Simulation summary

| formula | case | method | remark | pair potential V(r) at r = 0.5 Å [eV] | pair potential V(r) at r = 0.6 Å [eV] | pair potential V(r) at r = 0.7 Å [eV] | pair potential V(r) at r = 0.8 Å [eV] | pair potential V(r) at r = 0.9 Å [eV] | pair potential V(r) at r = 1 Å [eV] |
|---|---|---|---|---|---|---|---|---|---|
| scandium–iron neutral-atom pair in isolation | ΔE = E_pair − ΣE_atom, lowest electronic state identified | scalar-relativistic PBE0 | not checked against measurements | 1022.1 | 529.2 | 281.2 | 156.2 | 89.90 | 52.34 |